DFT results

tetragonal Au$_2$In (space group I4/mcm, no. 140) was studied in SevenNet-0 (machine-learned potential), where its volume per atom equals 22 A^3/atom.